Formula, Case, Functional, Remark, Mean harmonic wavenumber weighted by IR intensity [cm^-1], Harmonic wavenumber after deuteration (H → D) [cm^-1]
α-cristobalite SiO2(101) with 4.9 single silanols per nm², "band of the antisymmetric deformation of CH3 bonded to N (8 modes per cell) at the reacting site after the step O-SiMe3* + ZrCp(NMe2)3 → O-Zr(C5H5)(NMe2)2* + SiMe3(NMe2) (earlier: SiMe3(NMe2) binds at O-H and loses NMe2 as HNMe2), 1.6 nm² cell", r2SCAN+rVV10, such values missed their lab check in r2SCAN+rVV10; the product may have lower forms, 1483, 1064